Computed values

LaAu₃In₂ (space group P6₃/mmc)
functional: r2SCAN
ratio of the second-greatest to the greatest of the three principal plasma energies: 1
share of sunlight that a flat surface absorbs: 31 %
transmittance of daylight through a film 10 nm thick: 17 %
plasmonic quality −ε1/ε2 at 633 nm: 0.50
reflectance at 633 nm: 68 %
contrast of the reflectance between polarisations at 633 nm: 1 points

Lu₆SeS₄ (space group C2/m)
functional: r2SCAN
ratio of the second-greatest to the greatest of the three principal plasma energies: 0.92
share of sunlight that a flat surface absorbs: 41 %
transmittance of daylight through a film 10 nm thick: 41 %
plasmonic quality −ε1/ε2 at 633 nm: 0.57
reflectance at 633 nm: 61 %
contrast of the reflectance between polarisations at 633 nm: 12 points

RhTe (space group P63/mmc)
functional: r2SCAN
ratio of the second-greatest to the greatest of the three principal plasma energies: 0.81
share of sunlight that a flat surface absorbs: 35 %
plasmonic quality −ε1/ε2 at 1064 nm: 0.66
reflectance at 1064 nm: 76 %
contrast of the reflectance between polarisations at 1064 nm: 16 points

K6MgAu8 (space group Immm)
functional: r2SCAN+rVV10
ratio of the second-greatest to the greatest of the three principal plasma energies: 0.89
share of sunlight that a flat surface absorbs: 48 %
transmittance of daylight through a film 10 nm thick: 46 %
plasmonic quality −ε1/ε2 at 633 nm: 0.39
reflectance at 633 nm: 40 %
contrast of the reflectance between polarisations at 633 nm: 57 points